Ge dangling bond (backed by two Ge and one O) with added O near the interface of GeO2 on Ge(001), in the germanium, 0.8 Å away from interface 1 by TASK (remark: one site in one model; one charge is only metastable; a lower structure may be missing; the passivant also bonds to other atoms; includes a wider rearrangement of the stack; its depth differs with its charge; the same calculation in HSE06 missed its lab check) -> (+1/-1) charge transition level above the Ge VBM -0.09 eV, (0/-1) charge transition level above the Ge VBM -0.18 eV